Computed values

r²SCAN gives CaNiIn$_{2}$ (space group Cmcm) a ⟨ε$_{2}$^inter⟩ (λ = 800–2500 nm) of 26.7, a volume-normalized absorption cross-section of a small spherical particle in water, averaged over λ = 700–1350 nm of 7.0 μm² per μm³ and a volume-normalized absorption cross-section of a small spherical particle in water, averaged over λ = 400–700 nm of 16.0 μm² per μm³.